Computed values

Compound  Case  Functional  Remark  Result
CoCp(CO)2 adsorbed on bare Al(111)  coverage 0.91 per nm², intact  rev-vdW-DF2  partly dissociated, with a bond stretched by over 18%  shortest bond from adsorbate Co to surface Al 2.43 Å
Co(CO) adsorbed on the Al(CH3)-precovered (6.6 nm⁻²), Al/Co-terminated CoAl(110) surface  in-plane cell area 0.91 nm²  rev-vdW-DF2  -  shortest bond from adsorbate Co to surface Al 2.39 Å; shortest bond from adsorbate Co to surface Co 2.68 Å; Co-C bond length within the adsorbate 1.72 Å; C-O bond length within the adsorbate 1.17 Å